Calculated properties

Crystal; System; Method; Remark; Energy relative to AbA BaB stacking [meV per unit cell]; Interlayer spacing between the facing atomic planes [Å]
bilayer of H-WSTe (S-W-Te from the bottom) in AbA AcA stacking; sites lettered from the bottom, anions in capitals; optB86b-vdW; "not checked against measurements; rough, as the gap is nearly or fully closed; sensitive to the choice of valence shells"; 79.91; 3.820